Formula & Space group & Case & Method & Average volume per atom [Å³/atom] \\
\hline
monoclinic SnSi$_3$CGe$_3$ & Cm, monoclinic & - & GFN1-xTB (tight binding) & 21 \\
tetragonal SnPb$_6$Se$_7$ & I4/mmm, tetragonal & uniaxial strain ε = +2% along [001] & GFN1-xTB (tight binding) & 26 \\
SnSi2O6 & C2 & at 3 GPa & WC & 12 \\
triclinic CdAg$_2$GeSe$_4$ & P1, triclinic & - & PBE+D3(BJ) & 26 \\
monoclinic ordered In$_{0.875}$Al$_{0.125}$P$_{0.25}$As$_{0.75}$ & Pm, monoclinic & - & PBE & 28 \\
Ti7CN6 & R-3m & +2.4% uniaxial strain along [0001] & GFN1-xTB (tight binding) & 9 \\
orthorhombic Ag$_2$Mo$_5$ & Fmmm, orthorhombic & -1.5% equibiaxial strain in (001) & r2SCAN & 16 \\
monoclinic Zn$_3$Pt$_4$Si$_3$ & P2/m, monoclinic & - & PET-OMAD-S (machine-learned potential) & 15 \\